First-principles data

Within PBEsol, Mg2Zn2STe3 (space group Pm) is found to have a bulk modulus B0 of 45 GPa.
NbRuMo₂ (space group Imm2) was studied in PET-OMAD-S (machine-learned potential), where its bulk modulus B0 equals 245 GPa.
Within PET-OMat-S (machine-learned potential), Sr₅CaAg₄Hg₂ (space group C2/m) is found to have a bulk modulus B0 of 29 GPa.
Within PBEsol, AgCu₂Al (space group P4/mmm) is found to have a bulk modulus B0 of 140 GPa.
Within PBEsol, Ca₄CuZn (space group P4/mmm) is found to have a bulk modulus B0 of 28 GPa.
Sr₂Li₂HfSe₅ (space group C2/m) was studied in r2SCAN, where its bulk modulus B0 equals 43 GPa.
Within SevenNet-0 (machine-learned potential), NbW₄ (space group I4/mmm) is found to have a bulk modulus B0 of 241 GPa.
TiZr4 (space group I4/m) was studied in PBEsol, where its bulk modulus B0 equals 98 GPa.
W₂SeS₂Te (space group Cm) was studied in rVV10, where its bulk modulus B0 equals 50 GPa.
Within SevenNet-l3i5 (machine-learned potential), La₂S₂HF (space group P-6m2) is found to have a bulk modulus B0 of 78 GPa.
Within rVV10, Sc₂CH₂ (space group P-3m1) is found to have a bulk modulus B0 of 117 GPa.
Within PBEsol, Ti₄NbVSi₄ (space group P4/m) is found to have a bulk modulus B0 of 168 GPa.
Within PET-OMat-S (machine-learned potential), TaWNiCu (space group Pmmm) is found to have a bulk modulus B0 of 204 GPa.
Within PET-OMAD-S (machine-learned potential), CaLaPTe (space group R3m) is found to have a bulk modulus B0 of 57 GPa.
Within HSE12s, MgY₂SnN₄ (space group I-42m) is found to have a bulk modulus B0 of 123 GPa.
Within GFN1-xTB (tight binding), Rh7Pt (space group Fm-3m) is found to have a bulk modulus B0 of 182 GPa.
Within MACE-MPA-0 (machine-learned potential), SrPbSn₂O₆ (space group Imm2) is found to have a bulk modulus B0 of 132 GPa.
Mn₂CoNi₉ (space group P-3m1) was studied in MACE-MPA-0 (machine-learned potential), where its bulk modulus B0 equals 198 GPa.
CdHgZn₂Te₄ (space group Cm) was studied in PET-OMat-S (machine-learned potential), where its bulk modulus B0 equals 37 GPa.
Ba₃RaPd₂O₆ (space group C2) was studied in PET-MAD-S 1.6 (machine-learned potential), where its bulk modulus B0 equals 91 GPa.
Pb₆CdSTe₆ (space group R3m) was studied in PBEsol, where its bulk modulus B0 equals 48 GPa.
Within PET-OMAD-S (machine-learned potential), ScCdAlO₄ (space group R3m) is found to have a bulk modulus B0 of 165 GPa.
Hf₂MoN (space group Immm) was studied in SevenNet-l3i5 (machine-learned potential), where its bulk modulus B0 equals 187 GPa.
Cd₃BeS₃Te (space group R3m) was studied in PBEsol, where its bulk modulus B0 equals 60 GPa.